Crystal	Case	Method	Remark	Equilibrium charge state for E_F = E_VBM of 4H-SiC [e]	q at E_F = E_CBM (4H-SiC) [e]
interstitial H near the interface of nitrided SiO₂ on 4H-SiC(112̄0)	3.7 Å from interface 1 inside 4H-SiC, 1 C + 1 Si bonds in charge state +1, 3 Si bonds in charge state -1	r2SCAN meta-GGA	one site in one model; shallow levels aren't counted	1	-1
interstitial C near the interface of Al2O3 on 4H-SiC(0001)	4.0 Å into the amorphous Al2O3 from interface 2, the C face, (000-1), of 4H-SiC against Al2O3, bonded to 1 Al + 2 O at charge +2, bonded to 5 Al at charge -4	HISS	one site in one model; shallow levels aren't counted; includes a wider rearrangement of the stack; the defect moves or rebonds away from this site; its depth differs with its charge	2	-4